First-principles data

With r2SCAN+rVV10, we obtain for the reaction ZrBr2* + F* + HBr(g) → ZrBr3* + HF(g) at a top Zr atom (originally bonded to 6 F; already out on the surface, 6.4 Å from its lattice site) on fluorinated monoclinic ZrO2(-111), with 18.0 F per nm² (in a rebuilt form of the surface, 1.33 nm² cell) (remark: not checked against measurements; the surface has many rebuilt forms, and lower ones may exist; the surface is metastable, as it has a lower form) a ΔE$_{uptake}$ of the ligand of 0.24 eV.
With r2SCAN+rVV10//rev-vdW-DF2, we obtain for the reaction Al(Me-amd)Cl2* → Al(Me-amd)Cl* + Cl* on Al-terminated Ni2Al3(10-11) (Me-amd: N,N'-dimethylacetamidinate) (remark: the same calculation in rev-vdW-DF2 missed its lab check; the barrier may be far too high, as the path may not begin at the reactant's lowest pose) a barrier height from the adsorbed reactant to the transition state of 0.69 eV and an apparent activation energy relative to the gas-phase reactant of -2.19 eV.
Calculations on an Al–vacancy defect pair ($\mathrm{Al_{Si}}$–$\mathrm{V_{O}}$) in α-quartz silica (P3$_{2}$21) (μ$_{tot}$(q = 0) = 1 μB, μ$_{tot}$(q = -1) = 0 μB) with r2SCAN + one-dimensional multiphonon theory with HSE06 coupling (remark: one charge is never the lowest (negative U); other routes probably dominate; depends on where the coupling is taken; such values missed their lab check badly, and real capture can be far faster) yield a direct MPE hole capture cross section at 300 K (initial charge -1) of 6.8e-16 cm².
With PBEsol, we obtain for interstitial Ge diffusion in cubic boron nitride (path: the lowest for long-range travel, charge +2) (remark: a rival form or path lies close; not checked against measurements) a migration volume ΔV$_{m}$ = ∂E$_{m}$/∂P of 0.2 Å3, a rate of change of the diffusion barrier with equibiaxial tensile strain in the (001) plane, lowest value over orientations of -52 meV/%, a biaxial strain sensitivity of the activation energy for migration, (001) plane, tension positive, signed maximum over orientations of 28 meV/%, a minimum strain derivative of the migration barrier over orientations, uniaxial stress along [110] (tensile strain positive) of -327 meV/% and an upper limit over orientations of the slope of hopping barrier versus tensile strain, uniaxial loading along [110] of 274 meV/%.